First-principles data

formula	system	functional	remark	result
anatase TiO₂	N(O)-N(O), charge +1, spin 1/2, about Cs symmetry, nucleus: O with 3 Ti at 1.93 to 1.95 Å, 3.08 Å from the atom with the most spin, mean of 2 alike	r2SCAN on HSE06 geometries	this charge is never the stable one	quadrupole coupling eQVzz/h of ¹⁷O -0.86 MHz; net spin on the atom (in its Voronoi cell) 0.007 electrons
clean (0001) surface of β-Si₃N₄	C atom (bonded to 2 H, C and Al, and to Si of the surface) of intact adsorbed AlEt3, coverage 0.67 per nm²	HSE06 ΔSCF on r2SCAN+rVV10 geometries	not checked against measurements; the surface is metastable, as it has a lower form; at best metastable, as a reacted form is lower	core-level C 1s binding-energy shift (relative to C bonded to 2 H, C and Al in gaseous AlEt3) 1.13 eV